Simulation summary

CaPtIn5 (P4/mmm, No. 123), zinc substitutional on platinum, 1 in 4 | r2SCAN+rVV10 | average DOS within approximately ±0.4 eV of the Fermi level 0.355 states/eV per atom
Mo2PtAl9 (R3, No. 146), neutral molybdenum monovacancy (next to 12 Al), 48-atom cell | GGA-PBEsol | average DOS within approximately ±0.4 eV of the Fermi level 0.448 states/eV per atom
SrIn6Ga2 (P4/mmm, No. 123), neutral carbon interstitial defect, 36-atom cell | r²SCAN | average DOS within approximately ±0.4 eV of the Fermi level 0.394 states/eV per atom
A15 Nb3Si, hafnium substitutional on niobium, 1 in 24 | HSE (remark: doubtful: the cells may differ in a second way, such as a distortion that only some of them made, so their differences needn't come from the stated change) | average DOS within approximately ±0.4 eV of the Fermi level 0.775 states/eV per atom
LiSrZnF6 (P312, No. 149) | r²SCAN | average DOS within approximately ±0.4 eV of the Fermi level 0.614 states/eV per atom
L12 trinickel silicide, rhenium substitutional on silicon, 25% Re | AM05 | average DOS within approximately ±0.4 eV of the Fermi level 0.782 states/eV per atom
La3HfSb5 (P6_3/mcm, No. 193), calcium substitutional on lanthanum, 1 in 12 | GGA-PBEsol (remark: doubtful: the average over energy may be far from the value at the Fermi level itself, and can even change the other way) | average DOS within approximately ±0.4 eV of the Fermi level 0.344 states/eV per atom
ZrCuGa (Imm2) | HSE12s | average DOS within approximately ±0.4 eV of the Fermi level 0.512 states/eV per atom
GeSi7C7Sn (Pmm2, No. 25), neutral fluorine interstitial defect, 32-atom cell | GGA-PBEsol | average DOS within approximately ±0.4 eV of the Fermi level 0.066 states/eV per atom
Ca6AgGa5 (Cmmm, No. 65) | GGA-PBEsol | average DOS within approximately ±0.4 eV of the Fermi level 0.478 states/eV per atom
Pt4SSe4Te3 (P1), P substituting for Se (site 4 of 4), 1 in 8 | HSE (remark: doubtful: the average over energy may be far from the value at the Fermi level itself, and can even change the other way) | average DOS within approximately ±0.4 eV of the Fermi level 0.176 states/eV per atom
Ga2SiO (Fdd2, No. 43) | GGA-PBEsol | average DOS within approximately ±0.4 eV of the Fermi level 0.110 states/eV per atom